Crystal & Theory & Remark & d_min(I–Cu), adsorbate I to surface Cu [Å] & Iodine–boron bond length in the adsorbate [Å] & Boron–hydrogen bond length in the adsorbate [Å] \\
\hline
BHI2 adsorbed on Cu(111) & rev-vdW-DF2 & some starts fell apart, so it may be short-lived & 2.80 & 2.12 & 1.19 \\